DFT results

Compound & Space group & Case & Functional & Remark & Result \\
\hline
Ca$_{3}$Cu$_{7}$Zn$_{2}$ & R$\bar{3}$m & - & r2SCAN meta-GGA & - & length of lattice vector a 5.195 Å; lattice constant c 25.05 Å; crystal density 5.921 g/cm³; mean nearest-neighbor separation 2.642 Å; Zn–neighbour distance averaged over the 6 closest atoms 2.539 Å \\
ordered In$_{0.375}$Al$_{0.625}$P$_{0.125}$As$_{0.875}$ & Cm & Si on the Al site (Si$_\text{Al}$) (site 2 of 5), on 1 of 15 sublattice sites & MACE-MPA-0 (machine-learned potential) & - & substitution energy E$_{sub}$ 1.3 eV \\
Hf$_{2}$Nb$_{4}$CN$_{5}$ & P3m1 & neutral Hf vacancy (V$_\text{Hf}$) (next to 6 N), 48-atom host supercell, chemical potentials taken from the elemental phases & r2SCAN+SOC & doubtful: it includes the strain energy of another functional's geometry & formation energy 2.3 eV \\
Pd3Au4 & Immm & - & r2SCAN meta-GGA & - & length of lattice vector a 2.901 Å; unit-cell parameter b 3.925 Å; lattice constant c 20.12 Å; crystal density 16.05 g/cm³; mean nearest-neighbor separation 2.825 Å; minimum atomic pair distance r$_{min}$ 2.824 Å \\
Mg$_{2}$Y$_{6}$C & C2/m & - & OFR2 & doubtful: it includes the strain energy of another functional's geometry & E$_{f}$ -0.2 eV/atom \\
IrGe$_{2}$ & C2/m & neutral Ge vacancy (V$_\text{Ge}$) (site 3 of 3), Ge-rich limit, 36-atom supercell & DFT (PBEsol) & - & formation energy 2.2 eV \\
MnCu2In & Fm-3m & (110) surface, 8.6 Å film & PBEsol+SOC & - & density of electronic states g(E) within roughly 0.2 eV on either side of the Fermi level 0.519 states/eV per atom; maximum local spin moment 3.986 μ_B; maximum absolute local orbital moment 0.012 μ_B \\
WRh & - & (110) slab, ~8 Å thick ({100} of the parent cubic lattice), outermost Rh replaced by Ir & DFT (PBEsol) & - & density of electronic states g(E) within roughly 0.2 eV on either side of the Fermi level 1.012 states/eV per atom \\
Zr2N & I41/amd & As substituting for N, 1 in 10 & DFT (PBEsol) & - & density of electronic states g(E) within roughly 0.4 eV on either side of the Fermi level 0.491 states/eV per atom \\
RuIn$_{2}$ & P4/mmm & neutral In self-interstitial (In$_\text{i}$), cell size N$_{atoms}$ = 24 & r2SCAN meta-GGA & - & maximum host-atom displacement Δr$_{max}$ 0.222 Å \\
Y$_{3}$Pd$_{2}$Al & P4/mmm & (1 1 0)-oriented surface, thickness t = 9.8 Å & r2SCAN meta-GGA & - & density of electronic states g(E) within roughly 0.2 eV on either side of the Fermi level 0.559 states/eV per atom \\
SnHgS2 & P3m1 & As substituting for S (site 1 of 2), 1 in 18 & DFT-LDA & doubtful: it includes the strain energy of another functional's geometry & substitution energy E$_{sub}$ 1.5 eV \\
Mn$_{2}$Co & I4$_{1}$/amd & - & DFT (PBEsol) & not the ground state; doubtful & bulk modulus B 198 GPa \\
ordered Mg$_{0.2}$Cd$_{0.8}$Te & R3m & (11$\bar{2}$0)-oriented surface, thickness t = 9.2 Å & HISS & - & electron affinity 3.5 eV \\
Rh5Al & Cmmm & Pb substituting for Al, 1 in 6 & vdW-DF3-opt1 & doubtful: it includes the strain energy of another functional's geometry & substitution energy E$_{sub}$ 2.4 eV \\
Ba3Au4 & Immm & - & HSE06 hybrid DFT & - & density of electronic states g(E) within roughly 0.2 eV on either side of the Fermi level 0.517 states/eV per atom \\